amorphous indium gallium zinc oxide with an atomic ratio of In:Ga:Zn = 10:1:1, O atom (bonded to 3 In and 1 Ga; 3.14 Å from the defect) at interstitial H (charge -1; as H on metal; nearest metals In at 1.8 Å, Ga at 2.3 Å, In at 2.9 Å, In at 2.9 Å and In at 3.7 Å); LAK on r2SCAN geometries (remark: such values missed their lab check; a learned potential made the glass; usually not the lowest form at this charge); quadrupole coupling C_Q of ¹⁷O 2.63 MHz
amorphous indium gallium zinc oxide with an atomic ratio of In:Ga:Zn = 1:4:1, O atom (bonded to 2 In, 1 Ga and 1 Zn; 3.77 Å from the defect) at an O vacancy holding one H (charge -1; as H on metal; the missing O was bonded to 2 Ga; nearest metals Ga at 1.9 Å, Ga at 2.3 Å, Zn at 2.6 Å, Ga at 2.9 Å and Zn at 3.0 Å); r2SCAN (remark: such values missed their lab check; a learned potential made the glass; metals trap two of the electrons, and in HSE06 such forms are almost never as stable as charge +1); quadrupole coupling C_Q of ¹⁷O -2.73 MHz; field-gradient asymmetry η 0.50
amorphous indium gallium zinc oxide with an atomic ratio of In:Ga:Zn = 3:2:1, O atom (bonded to 2 In and 1 Ga; 3.43 Å from the defect) at an O vacancy (charge +2; the missing O was bonded to 1 In and 2 Ga; nearest metals In at 1.9 Å, Ga at 2.2 Å, Ga at 2.7 Å, Ga at 3.4 Å and Ga at 3.5 Å); LAK on r2SCAN geometries (remark: such values missed their lab check; a learned potential made the glass; includes a lasting rearrangement of the glass); quadrupole coupling C_Q of ¹⁷O 5.12 MHz
amorphous gallium zinc oxide with an atomic Ga:Zn ratio of 2:1, O atom (bonded to 3 Ga and 1 Zn; 3.51 Å from the defect) at interstitial H (charge +1; as a hydroxyl; nearest metals Ga at 2.4 Å, Zn at 2.5 Å, Ga at 2.6 Å, Ga at 3.0 Å and Ga at 3.1 Å); LAK on r2SCAN geometries (remark: such values missed their lab check; a learned potential made the glass); quadrupole coupling C_Q of ¹⁷O 2.06 MHz
amorphous indium zinc oxide with an atomic In:Zn ratio of 5:1, O atom (bonded to 2 In and 1 Zn at 1.96 to 2.12 Å), defect-free, quenched sample 7; LAK on r2SCAN geometries (remark: such values missed their lab check; a learned potential made the glass); quadrupole coupling C_Q of ¹⁷O 2.55 MHz
amorphous indium zinc oxide with an atomic In:Zn ratio of 1:3, O atom (bonded to 2 In and 2 Zn at 1.96 to 2.20 Å), defect-free, quenched sample 5; LAK on r2SCAN geometries (remark: such values missed their lab check; a learned potential made the glass; the sign means little, as η is near 1); quadrupole coupling C_Q of ¹⁷O 2.27 MHz
amorphous gallium zinc oxide with an atomic Ga:Zn ratio of 1:1, O atom (bonded to 2 Ga and 1 Zn; 2.68 Å from the defect) at interstitial H (charge -1; as H on metal; nearest metals Ga at 1.6 Å, Zn at 2.1 Å, Ga at 2.9 Å, Zn at 3.0 Å and Zn at 3.3 Å); r2SCAN (remark: such values missed their lab check; a learned potential made the glass; usually not the lowest form at this charge); quadrupole coupling C_Q of ¹⁷O 6.34 MHz; field-gradient asymmetry η 0.46
amorphous In-Ga-Zn oxide (In:Ga:Zn = 1:1:4), O atom (bonded to 1 In, 1 Ga and 2 Zn; 3.78 Å from the defect) at interstitial H (charge +1; as a hydroxyl; nearest metals Zn at 2.3 Å, Ga at 2.4 Å, Zn at 2.5 Å, Ga at 2.6 Å and Zn at 3.1 Å); LAK on r2SCAN geometries (remark: such values missed their lab check; a learned potential made the glass; includes a lasting rearrangement of the glass); quadrupole coupling C_Q of ¹⁷O 3.49 MHz
a-InGaZnO4 model prepared by cooling at 3 K/ps, O atom (bonded to 1 In and 3 Zn at 1.96 to 2.21 Å), defect-free, quenched sample 6; r2SCAN with semicore states (remark: such values missed their lab check; a learned potential made the glass); quadrupole coupling C_Q of ¹⁷O 3.49 MHz
amorphous indium gallium zinc oxide with an atomic ratio of In:Ga:Zn = 1:1:2, O atom (bonded to 2 In and 2 Zn at 1.90 to 2.24 Å), defect-free, quenched sample 8; LAK on r2SCAN geometries (remark: such values missed their lab check; a learned potential made the glass); quadrupole coupling C_Q of ¹⁷O 2.32 MHz
amorphous In-Ga-Zn oxide (In:Ga:Zn = 5:1:3), O atom (bonded to 3 In and 1 Zn; 2.70 Å from the defect) at an O vacancy holding one H (charge -1; as H on metal; the missing O was bonded to 3 In and 1 Zn; nearest metals In at 1.6 Å, In at 2.0 Å, Zn at 2.1 Å, In at 2.7 Å and In at 3.4 Å); r2SCAN (remark: such values missed their lab check; a learned potential made the glass; it may ionize in a larger cell; metals trap two of the electrons, and in HSE06 such forms are almost never as stable as charge +1; the sign means little, as η is near 1); quadrupole coupling C_Q of ¹⁷O 2.59 MHz; field-gradient asymmetry η 0.96
amorphous gallium zinc oxide with an atomic Ga:Zn ratio of 5:1, O atom (bonded to 2 Ga and 1 Zn; 2.67 Å from the defect) at an O vacancy with one H 4.0 Å away (charge +1; as H on metal; the missing O was bonded to 3 Ga; the metals nearest to the vacant site are Ga at 1.7 Å, Ga at 2.1 Å, Ga at 2.4 Å, Ga at 3.0 Å and Ga at 3.4 Å); r2SCAN (remark: such values missed their lab check; a learned potential made the glass; includes a lasting rearrangement of the glass); quadrupole coupling C_Q of ¹⁷O -5.51 MHz; field-gradient asymmetry η 0.78
amorphous Ga2O3 (a-Ga2O3), O atom (bonded to 3 Ga at 1.82 to 1.99 Å), defect-free, quenched sample 5; LAK on r2SCAN geometries (remark: such values missed their lab check; a learned potential made the glass); quadrupole coupling C_Q of ¹⁷O 5.04 MHz
amorphous In-Ga-Zn oxide (In:Ga:Zn = 2:1:2), O atom (bonded to 2 In, 1 Ga and 1 Zn at 1.85 to 2.56 Å), defect-free, quenched sample 7; LAK on r2SCAN geometries (remark: such values missed their lab check; a learned potential made the glass); quadrupole coupling C_Q of ¹⁷O 3.14 MHz
amorphous indium gallium zinc oxide with an atomic ratio of In:Ga:Zn = 4:1:1, O atom (bonded to 1 In and 3 Zn; 3.06 Å from the defect) at interstitial H (charge -1; as H on metal; nearest metals Zn at 1.7 Å, In at 1.9 Å, In at 3.1 Å, Zn at 3.2 Å and In at 3.2 Å); LAK on r2SCAN geometries (remark: such values missed their lab check; a learned potential made the glass; usually not the lowest form at this charge); quadrupole coupling C_Q of ¹⁷O -1.23 MHz
amorphous indium zinc oxide with an atomic In:Zn ratio of 1:1, O atom (bonded to 2 In and 2 Zn; 3.67 Å from the defect) at an O vacancy (charge +2; the missing O was bonded to 2 In and 2 Zn; nearest metals Zn at 2.1 Å, Zn at 2.2 Å, In at 2.3 Å, In at 2.8 Å and In at 3.3 Å); LAK on r2SCAN geometries (remark: such values missed their lab check; a learned potential made the glass); quadrupole coupling C_Q of ¹⁷O 1.40 MHz
amorphous indium gallium oxide with an atomic In:Ga ratio of 2:1, O atom (bonded to 4 In; 2.91 Å from the defect) at interstitial H (charge +1; as a hydroxyl; nearest metals Ga at 2.3 Å, In at 2.4 Å, Ga at 2.6 Å, In at 3.0 Å and In at 3.4 Å); r2SCAN (remark: such values missed their lab check; a learned potential made the glass); quadrupole coupling C_Q of ¹⁷O -1.86 MHz; field-gradient asymmetry η 0.70
amorphous indium zinc oxide with an atomic In:Zn ratio of 1:2, O atom (bonded to 1 In and 3 Zn at 1.96 to 2.16 Å), defect-free, quenched sample 5; r2SCAN with semicore states (remark: such values missed their lab check; a learned potential made the glass); quadrupole coupling C_Q of ¹⁷O 0.75 MHz
amorphous In2O3, O atom (bonded to 4 In at 2.14 to 2.29 Å), defect-free, quenched sample 7; LAK on r2SCAN geometries (remark: such values missed their lab check; a learned potential made the glass); quadrupole coupling C_Q of ¹⁷O 2.61 MHz
amorphous Ga-Zn oxide (Ga:Zn = 1:2), O atom (bonded to 1 Ga and 2 Zn; 3.23 Å from the defect) at interstitial H (charge +1; as a hydroxyl; nearest metals Zn at 2.5 Å, Ga at 2.5 Å, Zn at 2.6 Å, Zn at 2.9 Å and Zn at 3.1 Å); HSE06 on r2SCAN geometries (remark: such values missed their lab check; a learned potential made the glass); quadrupole coupling C_Q of ¹⁷O 3.56 MHz
amorphous indium gallium oxide with an atomic In:Ga ratio of 1:2, O atom (bonded to 3 Ga; 3.95 Å from the defect) at interstitial H (charge +1; as a hydroxyl; nearest metals Ga at 2.4 Å, In at 2.6 Å, In at 2.7 Å, In at 3.0 Å and Ga at 3.1 Å); r2SCAN (remark: such values missed their lab check; a learned potential made the glass); quadrupole coupling C_Q of ¹⁷O 5.02 MHz; field-gradient asymmetry η 0.14
amorphous gallium zinc oxide with an atomic Ga:Zn ratio of 1:5, O atom (bonded to 5 Zn at 2.00 to 2.31 Å), defect-free, quenched sample 5; LAK on r2SCAN geometries (remark: such values missed their lab check; a learned potential made the glass); quadrupole coupling C_Q of ¹⁷O 4.33 MHz
amorphous indium gallium zinc oxide with an atomic ratio of In:Ga:Zn = 2:1:3, O atom (bonded to 1 In and 2 Zn; to 1 In and 3 Zn without the defect; 1.97 Å from the defect) at interstitial H (charge -1; as a hydroxyl; nearest metals Zn at 2.5 Å, In at 2.7 Å, Zn at 2.7 Å, Zn at 2.8 Å and In at 3.1 Å); r2SCAN (remark: such values missed their lab check; a learned potential made the glass; metals trap two of the electrons, and in HSE06 such forms are almost never as stable as charge +1; includes a lasting rearrangement of the glass); quadrupole coupling C_Q of ¹⁷O 3.67 MHz; field-gradient asymmetry η 0.17
amorphous indium gallium zinc oxide with an atomic ratio of In:Ga:Zn = 5:1:6, O atom (bonded to 2 In and 1 Ga; 1.60 Å from the defect) at interstitial H (charge +1; as a hydroxyl; nearest metals Zn at 2.4 Å, Zn at 2.4 Å, In at 2.6 Å, Ga at 2.7 Å and In at 2.9 Å); r2SCAN (remark: such values missed their lab check; a learned potential made the glass); quadrupole coupling C_Q of ¹⁷O 2.93 MHz; field-gradient asymmetry η 0.61